ordered Ga0.5Al0.5N in Pmc2_1; HSE06; mean atomic volume: 10.9 Å3/atom
K2PtO3 in C2/m, temperature: 300; Boltzmann equation in PET-MAD (on a structure that the potential relaxed and DFT didn't); mean lattice thermal conductivity κ_L at 300 K (BTE, machine learning potential): 2.30 W/(m·K); lattice thermal conductivity (LTC) along the highest-LTC direction, MLFF-based BTE, 300 K: 3.20 W/(m·K); κ_L along the lowest-κ direction at 300 K (MLIP, BTE): 1.40 W/(m·K); MLIP-based Boltzmann-transport lattice thermal conductivity anisotropy (highest/lowest direction) at 300 K: 2.34; average isotopically pure lattice thermal conductivity at 300 K (BTE, machine-learning potential): 2.30 W/(m·K); average phonon linewidth as a percentage of frequency at 300 K from a BTE calculation with a machine learning potential (MLP): 3.6 %
BaSbTe3F in P4/nmm; r2SCAN+rVV10; energy width ΔE of the transparent range above the lowest plasmon resonance: 0.00 eV; width of the hyperbolic energy window: 1.98 eV; C*_ab: 2; L*: 86; a* value: 0.00; b* color value (+ yellow, − blue): 2
Pa5Bi3Sb in P6_3/mcm; r2SCAN+rVV10; mean atomic volume: 27.0 Å3/atom